{"compound": "MnFePtNi", "space_group": "Pmmm", "system": "uniaxial [100] strain of +2.4%", "method": "r2SCAN", "density of states N(E) averaged over approximately EF ± 0.2 eV [states/eV per atom]": 0.542, "average electron speed at the Fermi level [10⁵ m/s]": 4.681, "spin polarisation near the Fermi level [%]": -39.72, "highest spin moment of any atom [μ_B]": 3.827}
{"compound": "NbMoS4", "space_group": "P-6m2", "method": "r2SCAN", "density of states N(E) averaged over approximately EF ± 0.2 eV [states/eV per atom]": 0.440}
{"compound": "TaNbCN", "space_group": "P4/mmm", "system": "(100) in-plane biaxial strain of +2.4%, no out-of-plane cell relaxation", "method": "revPBE", "density of states N(E) averaged over approximately EF ± 0.2 eV [states/eV per atom]": 0.419, "average electron speed at the Fermi level [10⁵ m/s]": 8.088}
{"compound": "Pd4SiGe3", "space_group": "I4mm", "method": "PBE", "density of states N(E) averaged over approximately EF ± 0.2 eV [states/eV per atom]": 0.257}
{"compound": "B20 CrSi", "system": "+3% (001) biaxial strain", "method": "PBE", "density of states N(E) averaged over approximately EF ± 0.2 eV [states/eV per atom]": 1.160}
{"compound": "Zr2Ge2PCl", "space_group": "P4mm", "method": "PBE", "remark": "doubtful", "density of states N(E) averaged over approximately EF ± 0.2 eV [states/eV per atom]": 0.193}
{"compound": "Sb", "space_group": "Fm-3m", "method": "PBEsol+SOC", "density of states N(E) averaged over approximately EF ± 0.2 eV [states/eV per atom]": 0.684, "average electron speed at the Fermi level [10⁵ m/s]": 13.65}
{"compound": "BiGaPAs", "space_group": "P3m1", "system": "in the unit cell of InGaPAs", "method": "r2SCAN+D3(BJ)", "remark": "doubtful", "density of states N(E) averaged over approximately EF ± 0.2 eV [states/eV per atom]": 0.265, "average electron speed at the Fermi level [10⁵ m/s]": 5.543}